DFT results

According to detailed balance with unit sticking on rev-vdW-DF2, adsorbed SiHF₃ on the Si-terminated (011) surface of MnP-type RhSi (axis convention b < a < c) (remark: this method missed its lab check on binding energies) has a base-10 logarithm of the desorption rate constant in s⁻¹ at 200 °C of 13.0, a base-10 logarithm of the desorption rate constant in s⁻¹ at 300 °C of 13.2 and a base-10 logarithm of the desorption rate constant in s⁻¹ at 400 °C of 13.4.
At the detailed balance with unit sticking on r²SCAN+rVV10//rev-vdW-DF2 level, NH₃ on Ni/Si-terminated NiSi(111) (remark: the same calculation in rev-vdW-DF2 missed its lab check on binding energies) shows a base-10 logarithm of the desorption rate constant in s⁻¹ at 200 °C of 1.9, a base-10 logarithm of the desorption rate constant in s⁻¹ at 300 °C of 4.2 and a base-10 logarithm of the desorption rate constant in s⁻¹ at 400 °C of 5.8.
At the detailed balance with unit sticking on optB88-vdW//rev-vdW-DF2 level, SiH₃Br on the Si-terminated (110) surface of Mo₃Si (remark: the same calculation in rev-vdW-DF2 missed its lab check on binding energies; some starts fell apart, so it may be short-lived) shows a base-10 logarithm of the desorption rate constant in s⁻¹ at 200 °C of 1.4, a base-10 logarithm of the desorption rate constant in s⁻¹ at 300 °C of 4.0 and a base-10 logarithm of the desorption rate constant in s⁻¹ at 400 °C of 5.9.
According to detailed balance with unit sticking on rev-vdW-DF2, cyclo[CH2CH2CH2CH2CH2] adsorbed on Ir(211) (remark: this method missed its lab check on binding energies) has a base-10 logarithm of the desorption rate constant in s⁻¹ at 200 °C of 8.0, a base-10 logarithm of the desorption rate constant in s⁻¹ at 300 °C of 9.4 and a base-10 logarithm of the desorption rate constant in s⁻¹ at 400 °C of 10.3.
According to detailed balance with unit sticking on r²SCAN+rVV10//rev-vdW-DF2, Ru(chd)(CO)3 adsorbed on Ru/Si-terminated CsCl-type RuSi(110) (chd: 1,3-cyclohexadiene) (remark: the same calculation in rev-vdW-DF2 missed its lab check on binding energies) has a base-10 logarithm of the desorption rate constant in s⁻¹ at 200 °C of 9.8, a base-10 logarithm of the desorption rate constant in s⁻¹ at 300 °C of 11.2 and a base-10 logarithm of the desorption rate constant in s⁻¹ at 400 °C of 12.0.
At the detailed balance with unit sticking on r²SCAN+rVV10//rev-vdW-DF2 level, SiF₂ on Co/Si-terminated CoSi₂(110) (remark: the same calculation in rev-vdW-DF2 missed its lab check on binding energies) shows a base-10 logarithm of the desorption rate constant in s⁻¹ at 200 °C of -8.4, a base-10 logarithm of the desorption rate constant in s⁻¹ at 300 °C of -4.1 and a base-10 logarithm of the desorption rate constant in s⁻¹ at 400 °C of -1.1.
According to detailed balance with unit sticking on optB88-vdW//rev-vdW-DF2, HCp adsorbed on the molybdenum (321) surface (remark: the same calculation in rev-vdW-DF2 missed its lab check on binding energies) has a base-10 logarithm of the desorption rate constant in s⁻¹ at 200 °C of -8.5, a base-10 logarithm of the desorption rate constant in s⁻¹ at 300 °C of -4.0 and a base-10 logarithm of the desorption rate constant in s⁻¹ at 400 °C of -0.8.
According to detailed balance with unit sticking on rev-vdW-DF2, SiI₃CH₃/C54-TiSi₂(111) (Si-terminated) (remark: this method missed its lab check on binding energies) has a base-10 logarithm of the desorption rate constant in s⁻¹ at 200 °C of 10.7, a base-10 logarithm of the desorption rate constant in s⁻¹ at 300 °C of 11.8 and a base-10 logarithm of the desorption rate constant in s⁻¹ at 400 °C of 12.5.
According to detailed balance with unit sticking on rev-vdW-DF2, WO₂Cl₂(ads) on Si-terminated WSi₂(112), tetragonal phase (remark: this method missed its lab check on binding energies) has a base-10 logarithm of the desorption rate constant in s⁻¹ at 200 °C of -12.4, a base-10 logarithm of the desorption rate constant in s⁻¹ at 300 °C of -7.1 and a base-10 logarithm of the desorption rate constant in s⁻¹ at 400 °C of -3.4.
At the detailed balance with unit sticking on r²SCAN+rVV10//rev-vdW-DF2 level, NHNH adsorbed on the Mo/N-terminated (001) surface of β-Mo₂N (remark: the same calculation in rev-vdW-DF2 missed its lab check on binding energies) shows a base-10 logarithm of the desorption rate constant in s⁻¹ at 200 °C of -22.2, a base-10 logarithm of the desorption rate constant in s⁻¹ at 300 °C of -15.2 and a base-10 logarithm of the desorption rate constant in s⁻¹ at 400 °C of -10.4.
At the detailed balance with unit sticking on rev-vdW-DF2 level, Al(N(CH3)2)Cl2 adsorbed on Al-terminated Al3Ta(110) (remark: this method missed its lab check on binding energies) shows a base-10 logarithm of the desorption rate constant in s⁻¹ at 200 °C of -10.0, a base-10 logarithm of the desorption rate constant in s⁻¹ at 300 °C of -5.1 and a base-10 logarithm of the desorption rate constant in s⁻¹ at 400 °C of -1.7.
At the detailed balance with unit sticking on rev-vdW-DF2 level, AlH₂(Me-amd)(ads) on Ru(0001) (Me-amd: N,N'-dimethylacetamidinate) (remark: this method missed its lab check on binding energies; some starts fell apart, so it may be short-lived) shows a base-10 logarithm of the desorption rate constant in s⁻¹ at 200 °C of -20.3, a base-10 logarithm of the desorption rate constant in s⁻¹ at 300 °C of -13.7 and a base-10 logarithm of the desorption rate constant in s⁻¹ at 400 °C of -9.2.
At the detailed balance with unit sticking on r²SCAN+rVV10//rev-vdW-DF2 level, SiCl2 adsorbed on Sc/Si-terminated ScSi(010) (axes c < a < b) (remark: the same calculation in rev-vdW-DF2 missed its lab check on binding energies) shows a base-10 logarithm of the desorption rate constant in s⁻¹ at 200 °C of -19.1, a base-10 logarithm of the desorption rate constant in s⁻¹ at 300 °C of -12.9 and a base-10 logarithm of the desorption rate constant in s⁻¹ at 400 °C of -8.6.
At the detailed balance with unit sticking on rev-vdW-DF2 level, adsorbed CH₃NH₂ on Rh(111) (remark: this method missed its lab check on binding energies) shows a base-10 logarithm of the desorption rate constant in s⁻¹ at 200 °C of 3.2, a base-10 logarithm of the desorption rate constant in s⁻¹ at 300 °C of 5.5 and a base-10 logarithm of the desorption rate constant in s⁻¹ at 400 °C of 7.0.
According to detailed balance with unit sticking on rev-vdW-DF2, Ta((CH3)3CN)(N(CH3)2)3 adsorbed on Si-terminated TaSi2(10-12) (remark: this method missed its lab check on binding energies) has a base-10 logarithm of the desorption rate constant in s⁻¹ at 200 °C of -0.9, a base-10 logarithm of the desorption rate constant in s⁻¹ at 300 °C of 3.1 and a base-10 logarithm of the desorption rate constant in s⁻¹ at 400 °C of 5.9.
According to detailed balance with unit sticking on r²SCAN+rVV10//rev-vdW-DF2, Al(CH3CH(CH2)CH3)2(iPr-amd) adsorbed on Al/Ni-terminated NiAl(110) (iPr-amd: N,N'-diisopropylacetamidinate) (remark: the same calculation in rev-vdW-DF2 missed its lab check on binding energies) has a base-10 logarithm of the desorption rate constant in s⁻¹ at 200 °C of 7.0, a base-10 logarithm of the desorption rate constant in s⁻¹ at 300 °C of 9.0 and a base-10 logarithm of the desorption rate constant in s⁻¹ at 400 °C of 10.4.